Simulation summary

crystal; space group; case; theory; V/N [Å³/atom]
PtH4; I41md, #109; (001) plane strained biaxially by -1%; DFT (PBEsol); 7.7